{"compound": "2H-SiC", "space_group": "P63mc", "system": "+0.75% biaxial strain in the (10-10) plane", "method": "Vashishta (force field)", "strain energy Es [meV atom⁻¹]": 1.525, "avg. in-plane stress (+ = tension) [GPa]": 3.212}
{"compound": "SiGe", "space_group": "Cm", "system": "-0.8% biaxial strain in the (010) plane", "method": "Tersoff (force field)", "strain energy Es [meV atom⁻¹]": 1.597, "avg. in-plane stress (+ = tension) [GPa]": -1.535}
{"compound": "tetragonal LaOCl", "space_group": "No. 129", "system": "+1.5% biaxial strain in the (100) plane", "method": "LAK", "strain energy Es [meV atom⁻¹]": 3.238, "avg. in-plane stress (+ = tension) [GPa]": 1.805}
{"compound": "ordered Ge0.5Si0.5O2", "space_group": "No. 5", "system": "+0.8% biaxial strain in the (001) plane", "method": "MACE-MPA-0 (machine-learned potential)", "strain energy Es [meV atom⁻¹]": 0.435, "avg. in-plane stress (+ = tension) [GPa]": 0.523}
{"compound": "Fe6Co2PtNi3", "space_group": "No. 6", "system": "+1.2% biaxial strain in the (001) plane", "method": "EAM (force field)", "strain energy Es [meV atom⁻¹]": 0.077, "avg. in-plane stress (+ = tension) [GPa]": -0.344}
{"compound": "LiIO3", "space_group": "P63", "system": "+2% biaxial strain in the (0001) plane", "method": "GGA-PBE", "strain energy Es [meV atom⁻¹]": 2.652, "avg. in-plane stress (+ = tension) [GPa]": 1.821}
{"compound": "inverse perovskite Ba3PbO", "space_group": "No. 221", "system": "-2.4% biaxial strain in the (001) plane, other dimensions held", "method": "MACE-MPA-0 (machine-learned potential)", "strain energy Es [meV atom⁻¹]": 11.19, "avg. in-plane stress (+ = tension) [GPa]": -2.373}
{"compound": "PbSi5Ge6", "space_group": "No. 156", "system": "-2% uniaxial strain along [0001]", "method": "SevenNet-l3i5 (machine-learned potential)", "strain energy Es [meV atom⁻¹]": 2.303, "uniaxial stress σ (positive in tension) [GPa]": -1.565}
{"compound": "InAl5N5Sb", "space_group": "No. 156", "system": "-2% biaxial strain in the (0001) plane", "method": "GGA-PBEsol", "remark": "doubtful", "strain energy Es [meV atom⁻¹]": 10.97}
{"compound": "wurtzite AlSb", "system": "-1% biaxial strain in the (11-20) plane", "method": "r2SCAN+D4", "strain energy Es [meV atom⁻¹]": 2.225, "avg. in-plane stress (+ = tension) [GPa]": -1.204}
{"compound": "Ge9Si", "space_group": "R3m", "system": "+2.25% shear strain between [1-100] and [0001]", "method": "PET-OMat-S (machine-learned potential)", "strain energy Es [meV atom⁻¹]": 1.566, "τ [GPa]": 0.891}
{"compound": "InAlNSb", "space_group": "P3m1", "system": "+2% uniaxial strain along [0001]", "method": "PET-OMat-S (machine-learned potential)", "strain energy Es [meV atom⁻¹]": 3.098, "uniaxial stress σ (positive in tension) [GPa]": 2.144}
{"compound": "M'-YTaO4", "space_group": "P2/c", "system": "+3% biaxial strain in the (100) plane, other dimensions held", "method": "PET-MAD-S 1.6 (machine-learned potential)", "strain energy Es [meV atom⁻¹]": 21.75, "avg. in-plane stress (+ = tension) [GPa]": 8.736}
{"compound": "YbNiSb", "space_group": "No. 216", "system": "+2.4% biaxial strain in the (001) plane", "method": "SevenNet-l3i5 (machine-learned potential)", "strain energy Es [meV atom⁻¹]": 10.70, "avg. in-plane stress (+ = tension) [GPa]": 3.221}
{"compound": "Sn2PbSi", "space_group": "No. 25", "system": "+2.25% uniaxial strain along [010]", "method": "PET-OMAD-S (machine-learned potential)", "strain energy Es [meV atom⁻¹]": 2.465, "uniaxial stress σ (positive in tension) [GPa]": 1.086}
{"compound": "Mg2SiO4", "space_group": "No. 164", "system": "+1.5% biaxial strain in the (10-10) plane", "method": "GGA-PBEsol", "strain energy Es [meV atom⁻¹]": 3.749, "avg. in-plane stress (+ = tension) [GPa]": 3.786}